Calculated properties

NaKH2 (R3m) by LDA (remark: doubtful: the cell is unstable against strain in DFT) => elastic constant C11 35.40 GPa, elastic constant C12 13.82 GPa, elastic constant C13 3.24 GPa, elastic constant C33 68.37 GPa, elastic constant C44 -6.37 GPa
Mg4SnC2Sb (P-6m2) by PET-OMAD-S (machine-learned potential) => elastic constant C11 72.34 GPa, elastic constant C12 75.81 GPa, elastic constant C13 21.04 GPa, elastic constant C33 108.3 GPa, elastic constant C44 6.18 GPa
Rb2TaNbO6 (R3m) by PET-OMAD-S (machine-learned potential) => elastic constant C11 221.3 GPa, elastic constant C12 84.81 GPa, elastic constant C13 49.56 GPa, elastic constant C33 232.9 GPa, elastic constant C44 28.79 GPa
Na2GaF5 (P4/mmm) by HISS (remark: doubtful: the cell is unstable against strain in DFT) => elastic constant C11 54.55 GPa, elastic constant C12 4.91 GPa, elastic constant C13 7.69 GPa, elastic constant C33 149.7 GPa, elastic constant C44 -21.42 GPa